| Compound | Symmetry | Case | Functional | Remark | Result |
|---|---|---|---|---|---|
| orthorhombic beryllium zinc selenide (BeZnSe2) | Pna2_1 | at p = 6 GPa | DFT-r2SCAN | - | lowest optical phonon at the zone centre (negative if imaginary) 65.91 cm⁻¹; mean electronic relative permittivity 6.025; long-wavelength refractive index (mean over directions) 2.455 |
| tetragonal CGe2Si5 | I-42m | [110]–[001] shear strain: +0.75% | PET-OMat-S+D3(BJ) (machine-learned potential) | - | lowest optical phonon at the zone centre (negative if imaginary) 141.4 cm⁻¹ |
| YScO2 | R-3m | at 12 GPa | DFT-HSE06 | - | lowest optical phonon at the zone centre (negative if imaginary) 146.5 cm⁻¹ |
| tetragonal Mn-Fe-Co compound MnFe2Co3 | P4/mmm | (110)-plane biaxial strain: +2.4%, cell clamped out of plane | MACE-MPA-0 (machine-learned potential) | - | lowest optical phonon at the zone centre (negative if imaginary) 128.5 cm⁻¹ |
| tetragonal Pt-Cu-Zn compound PtCu2Zn3 | P4/mmm | - | DFT-HSE06 | - | lowest optical phonon at the zone centre (negative if imaginary) 80.47 cm⁻¹ |
| tetragonal magnesium gallium sulfide (MgGa2S4) | P-42m | - | PBEsol+D3(BJ)-ATM | - | lowest optical phonon at the zone centre (negative if imaginary) 99.10 cm⁻¹; mean electronic relative permittivity 5.584; long-wavelength refractive index (mean over directions) 2.363; birefringence (extraordinary less ordinary index) -0.112 |
| monoclinic Ag2GeHgS3Te | Cm | +3% biaxial strain parallel to (001) | optPBE-vdW | - | lowest optical phonon at the zone centre (negative if imaginary) 10.80 cm⁻¹ |
| tetragonal titanium zinc antimonide (TiZn5Sb) | P4/mmm | - | DFT-PBEsol | - | lowest optical phonon at the zone centre (negative if imaginary) 78.87 cm⁻¹; resistivity from phonons at 300 K (in the basal plane) 23.37 μΩ cm; resistivity from phonons at 300 K (along c) 30.19 μΩ cm; electron-phonon coupling constant λ 0.429; electrons' mean free path at 300 K 5.536 nm |
| ScInN2 | P4/nmm | - | DFT-r2SCAN | - | lowest optical phonon at the zone centre (negative if imaginary) 118.8 cm⁻¹; mean lattice thermal conductivity at 300 K 14.28 W/(m K); lattice thermal conductivity across the c axis at 300 K 16.08 W/(m K); lattice thermal conductivity along the c axis at 300 K 10.68 W/(m K); mean lattice thermal conductivity at 300 K with a single isotope of each element 14.30 W/(m K) |
| cubic Mg-Pd-Cu-Ga compound MgPdCuGa | F-43m | - | DFT (LDA) | - | lowest optical phonon at the zone centre (negative if imaginary) 115.0 cm⁻¹ |
| orthorhombic Ag3PSe4 | Pmn2_1 | - | DFT-PBEsol | - | lowest optical phonon at the zone centre (negative if imaginary) 15.10 cm⁻¹ |
| Sn2TiS6 | C2/m | - | vdW-DF2 | - | lowest optical phonon at the zone centre (negative if imaginary) -153.1 cm⁻¹ |
| rhombohedral AsLuOZn | R-3m | - | MACE-MPA-0 (machine-learned potential) | - | lowest optical phonon at the zone centre (negative if imaginary) 66.49 cm⁻¹ |
| tetragonal V-Fe-Pt-Pd compound VFePtPd | I-4m2 | - | DFT-r2SCAN | doubtful | lowest optical phonon at the zone centre (negative if imaginary) 136.3 cm⁻¹ |
| CsCl-type RuSi | Pm-3m | -3.6% uniaxial strain along [111] | PET-OMAD-S (machine-learned potential) | - | lowest optical phonon at the zone centre (negative if imaginary) 208.5 cm⁻¹ |
| orthorhombic AlBNP | Pmc2_1 | - | DFT-r2SCAN | - | lowest optical phonon at the zone centre (negative if imaginary) 172.9 cm⁻¹; mean lattice thermal conductivity at 300 K 67.14 W/(m K); mean lattice thermal conductivity at 300 K with a single isotope of each element 67.98 W/(m K) |
| monoclinic C5GeSn2 | Pm | - | PET-MAD-S 1.6 (machine-learned potential) | - | lowest optical phonon at the zone centre (negative if imaginary) 63.05 cm⁻¹ |
| orthorhombic As2Ga2InSb | Imm2 | - | DFT-PBEsol | - | lowest optical phonon at the zone centre (negative if imaginary) 41.90 cm⁻¹; mean lattice thermal conductivity at 300 K 11.22 W/(m K); mean lattice thermal conductivity at 300 K with a single isotope of each element 11.31 W/(m K) |
| rhombohedral Eu-Cu-Zn compound Eu2CuZn | R3m | - | r²SCAN+D3(BJ) | - | lowest optical phonon at the zone centre (negative if imaginary) 58.69 cm⁻¹ |
| In3AlAs2Sb2 | P3m1 | +1% uniaxial strain along [0001] | DFT-PBEsol | - | lowest optical phonon at the zone centre (negative if imaginary) 26.92 cm⁻¹ |
| orthorhombic F2TeTh | Pmmn | - | DFT-PBEsol | - | lowest optical phonon at the zone centre (negative if imaginary) 65.37 cm⁻¹ |
| tetragonal Ca-Ag-Au-Sn compound Ca6AgAuSn4 | I4/mmm | - | PET-OMat-S (machine-learned potential) | - | lowest optical phonon at the zone centre (negative if imaginary) 36.55 cm⁻¹ |
| rhombohedral Ge3Si5 | R3m | - | GFN1-xTB (tight binding) | - | lowest optical phonon at the zone centre (negative if imaginary) 52.37 cm⁻¹ |
| tetragonal Zr-Hf-Ag compound ZrHfAg | P4/nmm | - | DFT-HSE06 | - | lowest optical phonon at the zone centre (negative if imaginary) 67.48 cm⁻¹ |